First-principles data

Compound & Symmetry & Case & Functional & Remark & Result \\
\hline
Cs$_2$SCl$_6$ & Fm$\bar{3}$m & - & DFT (PBEsol) & - & hole mass (harmonic mean over directions) 2.438 m_e; shear modulus (Hill average) 6.60 GPa; Young's modulus (Hill average) 16.69 GPa; elastic constant C11 18.85 GPa; elastic constant C12 8.37 GPa \\
AgCuTl$_2$S$_4$ & I$\bar{4}$2m & +3.6% biaxial strain in the (001) plane, other dimensions held & TPSSh & - & computed smallest direct gap 0.221 eV \\
ScRhAu2 & P4/mmm & +3% uniaxial strain along [110], other dimensions held & r2SCAN meta-GGA & without LO-TO splitting & top optical phonon 211 cm⁻¹ \\
MgLaAuGa & F-43m & - & DFT (PBEsol) & without LO-TO splitting & top optical phonon 187 cm⁻¹ \\